First-principles data

DFT (r2SCAN) run on CrB-type ZrAl (No. 63) finished: phonon-limited resistivity along the most conductive direction at 300 K = 18.27 μΩ·cm, ratio of the resistivity along the least conductive direction to that along the most conductive = 2.56, Ziman resistivity ρ_e-ph at T = 77 K (r²SCAN) = 4.76 μΩ·cm, phonon-limited temperature coefficient of resistivity α (r2SCAN, 300 K) = 0.36 % per K, τ_Drude (300 K, r2SCAN) = 8.2 fs, intraband plasma energy at the r2SCAN level = 4.48 eV